DFT results

1. Al2Se3 in P3m1, 2D slab, 2 layers: r²SCAN+D3(BJ) mean nearest-neighbor separation 2.396 Å, vertical height h between the lowest and highest atoms 15.74 Å, average layer spacing d_avg 9.544 Å
2. Pt2Nb in Fmmm: PBEsol electronic DOS in a window of about ±0.4 eV centered on the Fermi energy 0.474 states/eV per atom
3. Al8N7P in Cm, neutral vacant Al site (site 2 of 8), 32-atom cell: r²SCAN+D4 (remark: doubtful) theoretical largest eigenvalue gap in the neighborhood of the Fermi level 0.786 eV
4. Cu2Mg2Ca in C2/m: PBEsol θ_D^el 306.4 K